| compound | method | remark | electronic reaction energy [eV] | reaction free energy with each gas at 1 bar (200 °C) [eV] | reaction free energy with each gas at 1 bar (300 °C) [eV] | reaction free energy with each gas at 1 bar (400 °C) [eV] |
|---|---|---|---|---|---|---|
| reaction NbF5(g) + 9/2 SiH3N(CH3)2(g) → NbSi2(s) + 9/2 CH3NCH2(g) + 5/2 SiF2(g) + 9 H2(g) | RPBE//rev-vdW-DF2 | this method missed its lab check, putting depositions too far uphill | 6.18 | -1.35 | -2.67 | -4.01 |